First-principles data

titanium(II) oxide (P6_3/mmc, hexagonal), Pb_Ti center, substituted fraction x = 1/18 / DFT (PBEsol) / average DOS within approximately ±0.4 eV of the Fermi level: 0.462 states/eV per atom
ordered Hf0.5Zr0.5H2 (C2/m, monoclinic), F_H center (6-fold site), with 25% fluorine / WC (remark: doubtful: the average over energy may be far from the value at the Fermi level itself, and can even change the other way) / average DOS within approximately ±0.4 eV of the Fermi level: 0.236 states/eV per atom
Zr2Nb3SiCN3 (Cm), neutral Nb vacancy (5-fold site), 30-atom cell / r2SCAN meta-GGA / average DOS within approximately ±0.4 eV of the Fermi level: 0.330 states/eV per atom
WC-type molybdenum mononitride, W_Mo center, with 12.5% tungsten / DFT (PBE) / average DOS within approximately ±0.4 eV of the Fermi level: 0.567 states/eV per atom
tungsten mononitride (P6_3mc, hexagonal), Ta_W center, substituted fraction x = 1/18 / r2SCAN meta-GGA / average DOS within approximately ±0.4 eV of the Fermi level: 0.632 states/eV per atom
Ti3Co3GeSi2 (P-62m, hexagonal) / DFT (PBE) / average DOS within approximately ±0.4 eV of the Fermi level: 0.757 states/eV per atom
TiNiAl4 (Amm2, orthorhombic) / DFT (PBEsol) / average DOS within approximately ±0.4 eV of the Fermi level: 0.499 states/eV per atom
CaHfAs2 (R-3m, rhombohedral), V_Ca^{0} center, biaxially strained by -0.5% in the (0001) plane ({111} in cubic notation), cell of 28 atoms / DFT (PBEsol) / average DOS within approximately ±0.4 eV of the Fermi level: 0.249 states/eV per atom
MoB (I41/amd), (110) surface, 6.6 Å film / DFT (PBEsol) / average DOS within approximately ±0.4 eV of the Fermi level: 0.510 states/eV per atom
Cd3GeS4 (R3m, rhombohedral), In_Ge center, substituted fraction x = 1/4 / DFT (PBEsol) / average DOS within approximately ±0.4 eV of the Fermi level: 0.089 states/eV per atom
ordered Hf0.5Ti0.5C (R-3m, rhombohedral), N_i^{0} center, 28 atoms per supercell / optB88-vdW / average DOS within approximately ±0.4 eV of the Fermi level: 0.203 states/eV per atom
HfZr3Nb2N6 (P-6m2, hexagonal) / DFT (PBEsol) / average DOS within approximately ±0.4 eV of the Fermi level: 0.345 states/eV per atom
TiMoSe2Te2 (P3m1, trigonal) / PBE+rVV10L / average DOS within approximately ±0.4 eV of the Fermi level: 0.425 states/eV per atom
NbMo2CN2 (P3m1, trigonal), H_i^{0} center, 24 atoms per supercell / DFT (PBE) / average DOS within approximately ±0.4 eV of the Fermi level: 0.334 states/eV per atom
Fe4Ni3PdB8 (Cm, monoclinic) / r2SCAN meta-GGA (remark: doubtful) / average DOS within approximately ±0.4 eV of the Fermi level: 0.357 states/eV per atom
Si2CGe (P3m1, trigonal), P_Ge center, with 11.1% phosphorus / DFT (PBEsol) / average DOS within approximately ±0.4 eV of the Fermi level: 0.247 states/eV per atom